Simulation summary

formula & space group & system & theory & remark & result \\
\hline
uncovered (0001) surface of the hexagonal phase of La$_2$O$_3$ & - & ordered monolayer of the thiol C8H18S (R-SH → RS* + H*, R = octyl, H* on a surface anion) & rev-vdW-DF2 & not checked against measurements; a small difference, which magnifies errors; at one density or more, includes a rearrangement of the surface & incremental reaction energy per added molecule (2.99 → 3.74 nm⁻², negative if exothermic) -3.2 eV; incremental reaction energy per added molecule (3.74 → 4.99 nm⁻², negative if exothermic) 0.1 eV \\
pristine Mo(110) after an uptake of 4.8 N atoms nm⁻² & - & recoil ejection of MoN from the surface, kick along the outward normal to the group MoN as a whole with ligands that it shared with its neighbours, which has 10 Mo-Mo, 1 Mo-N and 2 N-Mo bonds to the surface and whose Mo lies 0.94 Å below the highest atom, 0.84 nm² cell at 0 K, one trajectory after a recoil of 10.92 eV, the departing fragment being the kicked atoms with any ligands that hung on them, less any that have broken away & r2SCAN molecular dynamics & - & sum of the atomic-sphere magnetic moments of the departing fragment at 143.53 fs 4.41 μB; sum of the atomic-sphere magnetic moments of the departing fragment at 191.17 fs 4.50 μB \\
3C-SiC & - & Mo$_\text{Si}$ defect, net spin 1 μB at charge +1 and 2 μB at charge 0 & DFT-HSE06 & such energies were too low in their lab check & E$_{em}$ for electron capture at q = +1 (vertical, if radiative) 0.64 eV; Franck-Condon photoionization energy for electron release from charge 0 1.29 eV; vertical transition energy for radiative hole capture, initial charge state 0 0.94 eV; vertical hole photoionization energy of the defect in charge state +1 1.59 eV \\
bare Ru(0001) & - & band of the scissor of CH2 bonded to N and Ru (mixed with the umbrella of CH3 bonded to N; one mode per cell) at the reacting site after the step NMe2* → MeN=CH2* + H* (earlier: NMe2 is adsorbed alone), 1.0 nm² cell & r2SCAN+rVV10 & the product may have lower forms & share of the assigned vibration in the band 72 % \\
Ta4N5 & I4/m & dissolved La, rich limits set by the pure elements or spontaneous vacancies, ignoring other compounds & RPBE on r2SCAN geometries & not checked against measurements; this route is in doubt & Ta-rich equilibrium activation enthalpy of interstitial diffusion, with its most stable site as the zero of energy 5.36 eV; N-rich equilibrium activation enthalpy of interstitial diffusion, with its most stable site as the zero of energy 7.12 eV \\
amorphous In-Ga-Zn oxide (In:Ga:Zn = 2:3:1) & - & O atom (neighbours Ga at 1.85 Å (which has 4 O), Zn at 2.02 Å (4 O), Ga at 2.15 Å (6 O), In at 2.17 Å (5 O); 3.77 Å from the defect) at an O vacancy (charge +2; the missing O was bonded to 1 In, 2 Ga and 1 Zn; nearest metals In at 2.0 Å, Ga at 2.0 Å, Zn at 2.2 Å, Ga at 2.4 Å and Ga at 3.4 Å), 1 eV broadening, energy scale calibrated to ZnO's measured peak & LAK with a full core hole on r2SCAN geometries & such values missed their lab check; a learned potential made the glass; includes a lasting rearrangement of the glass & O K-edge absorption onset at a cross section of 0.25 Mb 532.53 eV; O K-edge XAS centroid (528–548 eV) 538.53 eV; 1st peak energy in O K-XANES (of 2 peaks) 534.5 eV; E$_{peak}$ (O K-edge XAS, 2nd of 2 peaks) 543.1 eV \\
indium gallium oxide (amorphous, 1 In per 1 Ga) & - & Ga atom (bonded to 4 O at 1.79 to 1.94 Å), defect-free, quenched sample 6 & HSE06 on r2SCAN geometries & such values missed their lab check; a learned potential made the glass & gallium-71 quadrupolar coupling C_Q -28.9 MHz \\
alpha-quartz SiO$_2$ & P3$_2$21 & nearest-neighbor Ge$_\text{Si}$–Na$_\text{i}$ pair, charge 0, spin 1/2, about C1 symmetry, nucleus: Ge with 4 O at 1.82 to 1.91 Å, part of the defect and with the most spin & DFT-HSE06 & this charge is never the stable one; the isotropic part lacks core polarization & ⁷³Ge principal hyperfine coupling constant of smallest magnitude -755 MHz; principal HFCC A(⁷³Ge), intermediate in magnitude -759 MHz; germanium-73 hyperfine interaction along the principal axis of strongest coupling -799 MHz \\